DFT results

Mo2Sn3Sb (Fmm2) / DFT (r2SCAN) / heat of formation: 0.05 eV per atom
MoP (P-6m2) / DFT (r2SCAN) / lowest zone-center optical phonon frequency (negative if imaginary): 398.8 cm-1 / phonon-induced electrical resistivity parallel to the basal plane at 300 K: 12.47 μΩ·cm / e-ph resistivity at 300 K (I ∥ c): 9.162 μΩ·cm / e-ph coupling constant: 0.280 / mean free path of electrons at 300 K: 10.63 nm
Pb$_5$SnTe$_6$ (C2/m) / GFN1-xTB (tight binding) / VRH shear modulus G: 52.01 GPa / E$_{VRH}$: 132.5 GPa / Poisson's ratio (Voigt–Reuss–Hill average): 0.274 / v$_L$ (polycrystal): 4.282 km/s / S-wave velocity of the polycrystalline material: 2.390 km/s / Θ$_D$ (elastic): 257.3 K
Pd$_2$AuSn$_2$ (P3m1) / DFT (r2SCAN) / c-axis resistivity–mean free path product: 23.00 10⁻¹⁶ Ω m²